## the reaction MoI4* → MoI3* + I* on Mo(110) precovered with 14.3 Zn per nm², 1.12 nm² cell
rev-vdW-DF2 results
breaking Mo-I bond distance at the TS: 4.07 angstrom
transition-state imaginary-mode wavenumber with immobile slab atoms, sign dropped: 26 cm⁻¹
transition-state net Bader charge of the adsorbate: -0.95 e
zero-point vibrational energy correction to the forward reaction barrier: -0.01 eV